Computed values

Lu2S2Te in P-3m1 | PET-OMat-S (machine-learned potential) | G_Hill 21.89 GPa | Young's modulus (Voigt–Reuss–Hill average) 59.20 GPa | C11 93.21 GPa | C12 58.68 GPa | C13 51.91 GPa | C33 89.50 GPa
LuF3 in Pmmn | PBE0-1/3 | calculated E_gap 10.4 eV
B2GaInN4 in I-42m | DFT-r2SCAN | harmonic mean of the directional hole effective masses 0.484 mₑ | G_Hill 142.7 GPa | Young's modulus (Voigt–Reuss–Hill average) 358.1 GPa | C11 364.1 GPa | C12 168.3 GPa
Hg2Mg2S3Te in Cm | DFT-HSE06 | calculated E_gap 1.1 eV
Mg3PN3 in P63/mmc, on the lattice of Mg3BN3 | PET-OMat-S (machine-learned potential) | G_Hill 40.69 GPa | Young's modulus (Voigt–Reuss–Hill average) 109.1 GPa | C11 139.0 GPa | C12 104.5 GPa | C13 81.29 GPa | C33 224.7 GPa
Au3CsK2Sb2 in R-3m | DFT-HSE06 | V/N 33 Å3/atom
C6F6 in P21/c | rev-vdW-DF2 (remark: doubtful: the pseudopotential, basis or grid may have caused an error) | calculated smallest valence-to-conduction band gap at the same k-point 4.306 eV
Cr4Ta5 in I4/mmm | PET-OMat-S (machine-learned potential) | B0 208 GPa
HfCdMg2 in P4/mmm | DFT (LDA) | formation energy 0.0 eV atom⁻¹
Li2MoTe4 in I-42m | rev-vdW-DF2 | G_Hill 5.52 GPa | Young's modulus (Voigt–Reuss–Hill average) 14.47 GPa | C11 27.57 GPa | C12 3.27 GPa | C13 9.00 GPa | C33 17.53 GPa
Cu2PbS2Te in Imm2 | MACE-MPA-0 (machine-learned potential) (remark: doubtful: it relaxed to a cell whose proportions differ from the given one's by over 8%) | formation energy -0.2 eV atom⁻¹
MgIn2AlSn2 in Ibam | DFT (LDA) (remark: doubtful) | density of electronic states g(E) within roughly 0.4 eV on either side of the Fermi level 0.347 states/eV per atom